Computed values

zinc-blende AlP (space group F-43m); PBE0 (remark: without LO-TO splitting); top zone-centre optical mode 444 1/cm [experimental value: zone-centre TO phonon 54.5 meV (zincblende)]
rock-salt AgF; r²SCANh; calculated bandgap 0.9 eV [experimental value: band gap 2.8 eV (rocksalt, indirect)]